compound, theory, remark, thermodynamic energy threshold E_thr at 0 K [eV]
gas-phase dissociative ionization e⁻ + MnCp(CO)2(PF3) → Mn(CO)2(PF3) + Cp⁺ + 2 e⁻, PBE0-D3(BJ)//ωB97X-D3(BJ), not checked against measurements; the double hybrid and the other functionals disagree, 12.75